Calculated properties

Y3Sc4InN8 (space group P-4m2, tetragonal), P-for-N substitution (P_N) (site 2 of 4), 1 out of 16
functional: DFT-PBEsol
calculated gap between filled and empty levels: 0.000 eV

ZrTa3Nb4 (space group P4/mmm), Na substituting for Zr, 1 in 4
functional: DFT-PBEsol
density of states within about 0.4 eV of the Fermi level: 1.363 states/eV per atom

La4InTe3 (space group I4/mmm), neutral In interstitial, 32-atom cell, from the pure elements
functional: DFT-PBEsol
formation energy: 2.55 eV

Ti2TaNbC4 (space group Pmmm, orthorhombic), neutral Nb vacancy (V_Nb), calculated in a cell of 32 atoms
functional: DFT-r2SCAN
mean outward shift of the defect site's first shell of neighbours: 0.045 Å
largest shift of a host atom: 0.067 Å

Ti5Si2Bi (space group Fmmm, orthorhombic), As-for-Si substitution (As_Si), 1 out of 8
functional: DFT-PBEsol
density of states within about 0.4 eV of the Fermi level: 0.974 states/eV per atom

K2Li2ThS4 (space group C2/m, monoclinic), Ca-for-K substitution (Ca_K), 1 out of 8
functional: DFT-r2SCAN
lattice constant a: 14.92 Å
lattice constant b: 4.089 Å
lattice constant c: 7.508 Å
mean distance from the doped site to its 10 nearest neighbours: 3.281 Å
change in volume per atom: -3.017 %

BaCaHf2O6 (space group Imm2, orthorhombic)
functional: BEEF-vdW
calculated widest gap near the Fermi level: 4.242 eV
calculated gap between filled and empty levels: 4.242 eV

Mg3Y3Ir2Au (space group P-62m), (10-10) surface, 6.4 Å film
functional: DFT-HSE06
density of states within about 0.2 eV of the Fermi level: 0.478 states/eV per atom

VAu (space group P21/m, monoclinic), (100) surface, film thickness 5.5 Å
functional: DFT-PBEsol
work function: 4.48 eV

HfS (hafnium monosulfide) (space group I41md, tetragonal), (110) surface, film thickness 8.3 Å
functional: r2SCAN+D3(BJ)
surface energy: 2.03 J/m²

ZrSn2S6 (space group P-31m, trigonal), 2D form, 1 layer thick
functional: PET-OMAD-S+D3(BJ) (machine-learned potential)
cleavage energy: 0.51 J/m²

Hf3Ta2NbC6 (space group P-3m1, trigonal), neutral Hf vacancy (V_Hf) (site 1 of 2), pure-element reservoirs, 36-atom supercell
functional: OFR2
remark: doubtful: it includes the strain energy of another functional's geometry
formation energy: 6.51 eV